## BaCa2GeF2 in P-3m1
r2SCAN results
remark: without LO-TO splitting
highest Γ-point phonon frequency: 370 1/cm

## Sr2Cu2Ga in P-3m1
r2SCAN results
average volume per atom: 28 Å^3/atom

## In2ZrS4Cl2 in C2/m
r2SCAN+rVV10 results
density: 4.02 g/cc
energy relative to competing phases: 75 meV per atom
cohesive energy: 4.17 eV per atom

## Y2O2S in P63/mmc
r2SCAN results
clamped-ion dielectric permittivity ε(∞): 4.73
minimum optical phonon frequency at q = 0: 73 1/cm
maximum zone-center phonon frequency with LO-TO splitting: 565 1/cm